Calculated properties

Compound; System; Method; Remark; Result
clean (0001) face of α-phase Al2O3; etch step CF3I(g) → CF3 (on 1 O) + I (on 1 Al), with the surface's O-Al and O-Al formed (CF3I breaking its C-I bond), 1.37 nm² supercell; r2SCAN+rVV10; "not checked against measurements; the saddle may be that of another motion"; "activation barrier (from the adsorbed state) 1.96 eV; transition-state energy (relative to the separated reactants) 1.30 eV; reverse barrier 2.97 eV"
otherwise clean GaAs(110); reaction CH3* + H* → CH4(g) (recombinative desorption) at two top atoms that face each other across a trough (Ga-CH3 and As-H), 1.35 nm² cell; ωB97M-V//r2SCAN+rVV10; r2SCAN+rVV10 missed its lab check on barriers; "activation barrier 1.44 eV; reverse barrier (from the adsorbed products) 2.22 eV"
amorphous SiO2 with 1.4 × 10¹⁴ free OH groups/cm²; "etch step (*O)Si(OH)3 + H2O(g) + H2O(g) → *OH + H2O(g) + Si(OH)4(g) (H2O breaking the last Si-O back bond, with a second H2O as the proton's relay; once the site has reacted with 2 H2O), initial coordination shell of the reacting Si: 4 O at 1.62, 1.62, 1.63 and 1.64 Å, scissile bond 1.64 Å, supercell area 1.45 nm²"; RPBE//r2SCAN+rVV10; "r2SCAN+rVV10 missed its lab check on barriers; a higher saddle may lie on the way; one patch of a glass that a learned potential made; one site of one small amorphous model; the surface is metastable, as it has a lower form"; "activation barrier (from the adsorbed state) 1.11 eV; transition-state energy (relative to the separated reactants) 0.79 eV; reverse barrier (from the adsorbed products) 0.86 eV; overall barrier (largest rise from any state to a later one, desorption included) 1.11 eV"
Ge(100)-(2×1), with one H on each dimer atom; "etch step (*Ge)2GeCl2 → the surface without it + GeCl2(g) (GeCl2 leaving; once the site has reacted with 1 HCl), 1.28 nm² cell"; HSE06-D3(BJ)//r2SCAN+rVV10; "r2SCAN+rVV10 missed its lab check on barriers; the saddle may be that of another motion"; "activation barrier 2.16 eV; reverse barrier (from the adsorbed products) 0.10 eV; overall barrier (largest rise from any state to a later one, desorption included) 2.89 eV"